Calculated properties

La at the Σ5 symmetric tilt grain boundary with [001] tilt axis and (210) GB plane in bcc Mo, solute on the roomiest Mo site, 0.89 nm² of boundary per solute atom
functional: r²SCAN
remark: this method missed its lab check
segregation energy from a substitutional site in bulk Mo (negative if bound): -2.04 eV